Calculated properties

Compound, Space group, Theory, Result
Ho5S7, C2/m, r2SCAN, Im ε_inter at ħω = 3 eV 0.46; Im ε_inter at ħω = 5 eV 8.4
Al2Cu4FeZn, P4/mmm, r2SCAN, Im ε_inter at ħω = 0.5 eV 33; Im ε_inter at ħω = 0.75 eV 20; Im ε_inter at ħω = 1 eV 19; Im ε_inter at ħω = 1.25 eV 18; Im ε_inter at ħω = 1.5 eV 17; Im ε_inter at ħω = 2 eV 13
B6Ni3Tb2, Cmmm, r2SCAN, Im ε_inter at ħω = 0.5 eV 52; Im ε_inter at ħω = 0.75 eV 36; Im ε_inter at ħω = 1 eV 38; Im ε_inter at ħω = 1.25 eV 35; Im ε_inter at ħω = 1.5 eV 29; Im ε_inter at ħω = 2 eV 16
Bi3SeY4, Cmmm, r²SCAN+rVV10, Im ε_inter at ħω = 0.5 eV 2.3; Im ε_inter at ħω = 0.75 eV 1.2; Im ε_inter at ħω = 1 eV 3.1; Im ε_inter at ħω = 1.25 eV 6.2; Im ε_inter at ħω = 1.5 eV 7.0; Im ε_inter at ħω = 2 eV 10